IrHf4As (P4/mcc, tetragonal) / PET-OMat-S (machine-learned potential) / K_0: 132 GPa
ordered Sr0.5Ca0.5AgO2 (P-1, triclinic) / r²SCAN / K_0: 98 GPa
Rh5AgSe8 (F-43m, cubic) / SevenNet-l3i5 (machine-learned potential) / K_0: 99 GPa
Pd2IrMg6 (P-3m1, trigonal) / SevenNet-l3i5 (machine-learned potential) / K_0: 74 GPa
ordered CsMg0.5Cd0.5Sb0.25As0.75 (Fmm2, orthorhombic) / PET-OMat-S (machine-learned potential) / K_0: 16 GPa
Ti4Eu3BaO10 (I4/mmm, tetragonal) / MACE-MPA-0 (machine-learned potential) / K_0: 128 GPa
Zn4AgLi3Pd4Ba4 (R3m, rhombohedral) / PET-OMat-S (machine-learned potential) / K_0: 36 GPa
ordered Ga2Se0.5S1.5Te (Cm, monoclinic) / r²SCAN / K_0: 30 GPa
AgAuMg2Ba (I4mm, tetragonal) / GGA-PBEsol / K_0: 46 GPa
MnWVTi (F-43m, cubic) / MACE-MPA-0 (machine-learned potential) / K_0: 205 GPa
TiPt2Cu (I4/mmm) / PET-OMat-S (machine-learned potential) / K_0: 203 GPa
ordered Sc0.25In0.5Al0.25N (I-4, tetragonal) / GGA-PBEsol / K_0: 153 GPa
FeZrSb (P63mc, hexagonal) / PET-OMat-S (machine-learned potential) / K_0: 121 GPa
In4CuAg (P4/mmm, tetragonal) / r²SCAN / K_0: 62 GPa
Ca4Sr8Ba (I4/m, tetragonal) / SevenNet-l3i5 (machine-learned potential) / K_0: 13 GPa
Zn6AuCoPt8 (Cmmm, orthorhombic) / SevenNet-l3i5 (machine-learned potential) / K_0: 188 GPa